{"formula": "Zr2TiS4Se2", "sg": "Cm", "case": "sheet, 2 layers", "xc": "HSE03", "calculated E_g (direct) [eV]": 1.119}
{"formula": "zirconium niobium nitride (Zr3Nb2N5)", "sg": "C2/m", "xc": "HISS", "mean density of states in a window of roughly ±0.2 eV centred on E_F [states/eV per atom]": 0.240}